{"formula": "clean (001)-oriented monoclinic HfO2 surface", "case": "surface Hf atom (bonded to 4 O, and to 2 C of the adsorbate; 0.8 Å below the adsorbate-free surface's top heavy atom) beside intact adsorbed RuCp2, adsorbed at an areal density of 0.95/nm²", "xc": "r2SCAN ΔSCF on r2SCAN+rVV10 geometries", "remark": "its lab check passed, but had no case like this; the surface is metastable, as it has a lower form; a bond of the surface opens; less sure, as electrons probably drifted into a level that the hole pulls down; less sure for a transition metal in a compound", "Hf 4f7/2 core-level shift with respect to the substrate line [eV]": 0.08, "Hf 4f7/2 core-level shift from the substrate line (final-state part only) [eV]": -0.05}